First-principles data

- hexagonal Zr6GaGe in P-6m2, hexagonal: PET-OMat-S (machine-learned potential) minimum optical phonon frequency ω_min at the Γ point (imaginary modes negative) 72.61 1/cm
- α-Ti in P63/mmc, hexagonal: AM05 minimum optical phonon frequency ω_min at the Γ point (imaginary modes negative) 126.8 1/cm
- cubic LiTiRhPb in F-43m, cubic: DFT-LDA minimum optical phonon frequency ω_min at the Γ point (imaginary modes negative) 170.4 1/cm
- Zr6ScGa2N3 in C2/m: MACE-MPA-0 (machine-learned potential) minimum optical phonon frequency ω_min at the Γ point (imaginary modes negative) 63.45 1/cm
- cubic Li2PtSn in F-43m, cubic: HSE minimum optical phonon frequency ω_min at the Γ point (imaginary modes negative) 134.3 1/cm
- trigonal S in P3221, trigonal: r2SCAN+D3(BJ) minimum optical phonon frequency ω_min at the Γ point (imaginary modes negative) 22.62 1/cm
- monoclinic Cd3In3P3Se2S in Cm, monoclinic, at 1.5 GPa: GGA-PBEsol minimum optical phonon frequency ω_min at the Γ point (imaginary modes negative) 40.28 1/cm
- tetragonal CaRhCoP2 in I-4m2, tetragonal, +4.5% shear strain between [110] and [001]: GGA-PBEsol minimum optical phonon frequency ω_min at the Γ point (imaginary modes negative) 138.7 1/cm